Computed values

* tetragonal PTO, Ni replacing Ti: DD-RSH-CAM (remark: this charge state isn't settled) Ni–O nearest-neighbour bond length for charge -2 1.99 angstrom, Ni off-site displacement, q = -2 0.04 angstrom, Ni–O nearest-neighbour bond length for charge -3 2.00 angstrom, Ni off-site displacement, q = -3 0.06 angstrom
* ferroelectric lithium tantalate (R3c, #161), Ni replacing Li: DFT-HSE06 Ni–O nearest-neighbour bond length for charge +3 1.85 angstrom, Ni off-site displacement, q = +3 0.36 angstrom, Ni–O nearest-neighbour bond length for charge +2 1.89 angstrom, Ni off-site displacement, q = +2 0.30 angstrom, Ni–O nearest-neighbour bond length for charge +1 2.06 angstrom, Ni off-site displacement, q = +1 0.20 angstrom
* normal spinel magnesium aluminum oxide, Ni replacing Mg: DFT-r2SCAN (remark: this charge state isn't settled) Ni–O nearest-neighbour bond length for charge -1 1.97 angstrom, Ni off-site displacement, q = -1 0.13 angstrom